DFT results

CH3CH2C(O)CHCCHCH(ads) → CH3CH2C(O)CHCCHC(ads) + H(ads) on the Ir(211) surface was studied in RPBE//rev-vdW-DF2 (remark: not checked against measurements), where its reaction energy for separately adsorbed reactants and products equals -0.29 eV.

Within PBE0-D3(BJ)//ωB97X-D3(BJ), the gas-phase ligand exchange SnCl4 + Zn(C2H5)2 → Sn(C2H5)Cl3 + Zn(C2H5)Cl (remark: not checked against measurements) is found to have a Δ‡H at 298 K (singlet PES, referenced to separated reactants) of 4.5 kJ mol⁻¹.

Within PBEsol, an isolated Pt adatom on clean β-Mo2N(001) (before reaction with the surface) (remark: the same calculation in r2SCAN+rVV10 missed its lab check; the program warned about an electronic state) is found to have an adatom binding energy Eb, free-atom reference (positive = bound) of 6.43 eV.

Within r²SCAN, the Σ31 (7-32)[11-2] symmetric tilt grain boundary in bcc W is found to have a minimum W-W internuclear distance of 2.48 angstrom.

the aqueous half-reaction [VOCl(OH)(H2O)2] + e⁻ ⇌ [VCl(OH)3(H2O)]⁻ was studied in ωB97M-V/C-PCM//B3LYP-D4 with no outer waters and a literature proton hydration energy (remark: the same calculation in ωB97M-V/SMD missed its lab check), where its standard redox potential (vs. SHE) equals 0.28 V.

the reaction Al(CH3CH(CH2)CH3)I2* → Al(CH3CH(CH2)CH3)I* + I* on Al-terminated θ-CuAl2(001) was studied in optB88-vdW//rev-vdW-DF2 (remark: the same calculation in rev-vdW-DF2 missed its lab check), where its intrinsic activation energy of the surface step, from the adsorbed reactant equals 0.20 eV and its ETS relative to the gas-phase reactant equals -2.04 eV.

Within HSE06-D3(BJ)//r2SCAN+rVV10 with a CCSD(T) cluster correction, the reaction SiH3(g) + Cl* → SiH3Cl(g) (abstraction by a radical) at a surface Si atom that is rebonded to a step on Cl-terminated Si(001)-(2×1) with rebonded SB steps (surface supercell of 4.73 nm²) (remark: r2SCAN+rVV10 missed its lab check on barriers; a barrierless path may exist) is found to have an overall kinetic barrier for reaction and desorption (largest cumulative climb between any state and a later one) of 0.41 eV.

Within scalar-relativistic r2SCAN, the isolated neutral K–I diatomic system (lowest electronic state found, unrestricted calculation) is found to have an expectation value of S² at a separation of 0.25 Å of 2.01, an expectation value of S² at a separation of 0.3 Å of 2.47, an expectation value of S² at a separation of 0.35 Å of 0.00, an expectation value of S² at a separation of 0.4 Å of 0.00, an expectation value of S² at a separation of 0.45 Å of 0.00 and an expectation value of S² at a separation of 0.5 Å of 2.01.

An O atom (neighbours Ga at 1.94 Å (which has 5 O), Ga at 1.95 Å (5 O), Ga at 2.15 Å (5 O), In at 2.18 Å (5 O); 2.49 Å from the defect) at an O vacancy (charge 0; the missing O was bonded to 1 In and 2 Ga; nearest metals Ga at 1.5 Å, Ga at 1.5 Å, In at 2.3 Å, Ga at 2.7 Å and Ga at 3.5 Å) in a-In–Ga–Zn–O with cation ratio In:Ga:Zn = 2:3:1 was studied in HSE06 on r2SCAN geometries (remark: such values missed their lab check; a learned potential made the glass), where its oxygen-17 quadrupolar coupling C_Q equals 3.98 MHz and its ηQ equals 0.42.

CF3 on (1×1)-H/Ru(0001), H at fcc sites (coverage 0.99 per nm², reacted: CHF3 (with H from the surface, unbound)) was studied in vdW-DF2 (remark: not checked against measurements; other products may be lower), where its adsorption energy of the reacted state relative to the gas-phase molecule (negative if exothermic) equals -2.20 eV.

Within HSE06 + Boltzmann transport with a constant mean free path, SnPb3Zr5 (P63/mcm) (DFT-r2SCAN optimised crystal structure) (remark: not checked against measurements) is found to have a transverse orbital magnetoresistance ratio averaged over three axes for field times mean free path of 100 T nm of 4.4 %, a transverse orbital magnetoresistance ratio averaged over three axes for field times mean free path of 1000 T nm of 84 %, a longitudinal orbital MR ratio [ρ(B) − ρ(0)]/ρ(0) at Bℓ = 100 T nm, three-axis mean of 1.8 % and a longitudinal orbital MR ratio [ρ(B) − ρ(0)]/ρ(0) at Bℓ = 1000 T nm, three-axis mean of 24 %.

Within r²SCAN, Ge on Al's site next to a vacancy of Al in wurtzite AlN (P63mc) (in its lowest form at each charge) (remark: not checked against measurements) is found to have a defect relaxation volume in charge state -2 at EF = E_VBM of 5.5 Å³, a relaxation volume for q = -2, EF at the CBM of -8.0 Å³, a formation energy shift per percent of tensile biaxial (001) strain, q = -2, at EF = EV of -371 meV/%, a lowest slope of formation energy vs. tensile strain among defect orientations, uniaxial stress along [100], charge -2, Fermi level at the valence band maximum of -134 meV/% and a strain coefficient of the formation energy (tension positive) for uniaxial loading along [100] with free lateral relaxation, most positive over orientations, charge -2, Fermi level at EV of -131 meV/%.

V_As in zinc-blende GaAs (total spin moment of 1 μB in the 0 charge state and 0 μB in the -1 charge state) was studied in HSE06 (remark: one charge is never the lowest (negative U); one vibration describes it poorly; such values missed their lab check), where its SHR in charge state 0, from the geometry of charge state -1 equals 47, its effective vibrational energy ħΩ of the charge 0 state along the 0/-1 configuration coordinate equals 9 meV, its SHR in charge state -1, from the geometry of charge state 0 equals 49, its effective vibrational energy ħΩ of the charge -1 state along the 0/-1 configuration coordinate equals 14 meV and its luminescence band width at 0 K for capture of a hole by the defect with charge -1 equals 0.09 eV.

Within PBEsol + Landauer transport, (011)-twinned MnP-type NiSi with Si replaced by Cl at the twin boundary (areal solute density 3.01 atoms/nm²) (remark: the same calculation in r2SCAN missed its lab check on pure metals' clean boundaries; may not be converged) is found to have an added area-specific resistance vs. the undoped boundary of 0.25 fΩ m², an area-normalized resistance of 2.03 fΩ m², a mean probability of electron backscattering at the interface of 53.7 % and a specific Landauer conductance (per unit area) of 0.2640 ×10¹⁵ S/m².

Within r²SCAN, Zn-doped wurtzite Al0.67Sc0.33N with 6.25% cation substitution and compensating N vacancies on 2.08% of N sites (σ = 0, Al29Sc16Zn3N47 SQS (one configuration), homogeneous P reversal, wurtzite → h-BN-like → inverted wurtzite) (remark: the same calculation in r2SCAN+rVV10 missed its lab check; real films switch at far lower fields) is found to have an Ec (intrinsic, max. path slope, forward) of 14.0 MV/cm and an intrinsic switching field from the maximum slope of the energy path, backward of 12.5 MV/cm.

Within r²SCAN, a Zn atom (bonded to 4 O; 2.47 Å from the defect) at interstitial H (charge +1; as a hydroxyl; nearest metals Zn at 2.5 Å, Zn at 2.5 Å, Zn at 2.5 Å, Zn at 2.6 Å and Zn at 2.7 Å) in amorphous In-Zn oxide (In:Zn = 1:3) (remark: such values missed their lab check; a learned potential made the glass) is found to have a ⁶⁷Zn C_Q of -11.5 MHz and a ηQ of 0.07.

the vapor-phase ligand metathesis of Rh(CH2CHCH2)3 with SiH2Cl2 giving Rh(CH2CHCH2)2Cl and SiH2ClCH2CHCH2 was studied in ωB97X-D3(BJ), where its reaction entropy ΔSr (298 K, 1 bar) equals 44.2 J/(mol K) and its ZPE contribution to the enthalpy of reaction equals -3.7 kJ mol⁻¹.

Within PBE0-D3(BJ)//ωB97X-D3(BJ), dissociative electron capture by gaseous TaCl4(O2CH) to give TaCl3(O2CH) + Cl⁻ (remark: not checked against measurements) is found to have a thermochemical threshold at 0 K of 0.30 eV.

Within rev-vdW-DF2, adsorbed SiH2N(CH3)2 on the Si-terminated (011) facet of PtSi (axes chosen so that b < a < c) is found to have a total net Bader charge summed over the adsorbate atoms of 0.11 e, a work function change upon adsorption at one adsorbate per 1.58 nm² of -0.71 eV and an ω_max of the adsorbate (harmonic) of 3036 1/cm.

La-substituted rutile TiO2 with interstitial hydrogen (8-f.u. supercell, 2 La_Ti, 2 H_i) (minimum-energy configuration among those sampled, fully optimized, P-1 symmetry, axes as in undistorted rutile, ordered a ≤ b) was studied in LDA (remark: not checked against measurements; the rutile cell is probably only metastable; the rutile cell is partly reconstructed), where its lattice parameter a equals 4.984 angstrom, its b lattice parameter equals 5.305 angstrom, its unit-cell edge length c equals 2.979 angstrom, its volume per formula unit equals 38.13 Å³ and its greatest deviation of any interaxial angle from 90° equals 14.0 degrees.

Within LAK on r2SCAN geometries, an O atom (bonded to 1 In, 1 Ga and 1 Zn; 3.66 Å from the defect) at an O vacancy (charge 0; the missing O was bonded to 2 In and 1 Ga; nearest metals In at 1.4 Å, Ga at 1.7 Å, In at 2.2 Å, Ga at 3.7 Å and Ga at 3.7 Å) in am-InGaZnO4 (remark: such values missed their lab check; a learned potential made the glass) is found to have an oxygen-17 quadrupolar coupling C_Q of 5.21 MHz.

Within B3LYP-D4/C-PCM, the third transition state in the aqueous cleavage of the Si-N bond of Si(NH2)3-N(SiH3)2 (a cluster model of silicon nitride) by NH2OH (by its O) (3 further explicit waters, etchant at 1 mol/L, associative path; at this point: Si-O forms) is found to have a silicon–nitrogen separation along the bond to the leaving group of 1.778 angstrom, a modulus of the imaginary frequency ωi of 120 1/cm, a bond-forming Si–O distance of 2.700 angstrom and an angle between the forming bond and the leaving-group bond of 173 degrees.

Within r2SCAN+rVV10, polar orthorhombic (space group No. 29) Hf0.5Zr0.5O2 with Al on 6.25% of cation sites, compensating V_O on 1.56% and uncompensated V_O on 3.12% of O sites (zero stress, single Hf15Zr15Al2O61 SQS, homogeneous polarization switching via the tetragonal phase) (remark: this method missed its lab check; real films switch at far lower fields) is found to have an Ec (intrinsic, max. path slope, forward) of 19.8 MV/cm and an intrinsic switching field from the maximum slope of the energy path, backward of 14.2 MV/cm.

The ligand transfer F* + HCl → Cl* + HF, which hands Cl to a top Si atom (originally bonded to 3 O and 1 F) on α-cristobalite SiO2(101) with 4.9 F per nm² (1.63 nm² cell) was studied in r2SCAN+rVV10, where its Bader charge on the reacting Si atom in the transition state equals 3.31 e, its Bader charge on the reacting F atom in the transition state equals -0.79 e, its Bader charge on the reacting H atom in the transition state equals 0.60 e and its Bader charge on the reacting Cl atom in the transition state equals -0.61 e.

Within r²SCAN, diffusion of interstitial H in TaN (P-6m2) (at the highest-energy transition state for diffusion along [001], H coordinated by 1 N) is found to have a nearest H–N separation of 1.11 angstrom, a distance from H to the nearest ideal N lattice site of 1.12 angstrom and a jump length λ of the hydrogen atom of 2.89 angstrom.

Within ωB97M-V//ωB97X-D3(BJ), the gas-phase release of a singly charged oxygen cation from RuOF2⁺ to form RuF2 (remark: not checked against measurements; a ground state's spin is unsure) is found to have a ΔE_diss(0 K) of 6.91 eV.

Sn_Ga in cubic GaP (q = +1) was studied in PBEsol, where its Sn–P distance to the 4 nearest P neighbors equals 2.50 angstrom and its Sn–P bond-stretching stiffness for each of the 4 P atoms closest to Sn equals 7.4 eV/Å².

Within transition-state theory with Eckart tunneling on ωB97M-V//ωB97X-D3(BJ), SiHCl3 + (CH3)3CNH2 → SiCl3NHC(CH3)3 + H2 (gas-phase protonolysis) (remark: this method missed its lab check on rates) is found to have a common logarithm of the limiting high-pressure reaction probability per collision at 100 °C of -25.0, a common logarithm of the limiting high-pressure reaction probability per collision at 200 °C of -21.2, a common logarithm of the limiting high-pressure reaction probability per collision at 300 °C of -18.6 and a common logarithm of the limiting high-pressure reaction probability per collision at 400 °C of -16.8.

Within transition-state theory on HSE06-D3(BJ)//r2SCAN+rVV10, the reaction O-H* + GaCl3 → O-GaCl2* + HCl on a-Al2O3 slab with 7.2 surface OH per nm² (1.11 nm² surface unit cell, gas-phase pressure of 10 Pa) (remark: r2SCAN+rVV10 missed its lab check on sticking probabilities; one patch of a glass that a learned potential made; other bonds change too; the saddle covers only part of the step; the slab has a lower form; with estimated vibrations) is found to have a log10 of the reverse rate constant in s⁻¹ at 250 °C of 10.1 and a log10 of the reactive sticking coefficient at 250 °C of 0.0.

Within r²SCAN, a Ga atom (with a share of the trapped electrons; neighbours O at 1.91, 1.91 and 2.02 Å; nearest metal In at 2.86 Å; 1.4 Å from the defect) at an O vacancy (charge 0; the missing O was bonded to 1 In, 1 Ga and 1 Zn; nearest metals Ga at 1.4 Å, In at 1.8 Å, Zn at 2.4 Å, Zn at 3.2 Å and Zn at 3.3 Å) in amorphous In-Ga-Zn oxide (In:Ga:Zn = 1:1:2) (remark: a learned potential made the glass) is found to have a defect-induced increase in the s-electron population of the atom's sphere of 0.10.

Ta at the Σ11(332)[1-10] STGB in bcc Mo (areal solute density 1.07 atoms/nm²) was studied in PBEsol (remark: the same calculation in r2SCAN missed its lab check), where its strongest-binding-site segregation energy, relative to the most stable site in bulk Mo (negative if bound) equals -0.11 eV.

Within PBE0-D3(BJ)//ωB97X-D3(BJ), the gas-phase dissociation SiMe(SiH3) → Si(SiH3) + CH3 (remark: not checked against measurements) is found to have a BDE(0 K) of 2.98 eV.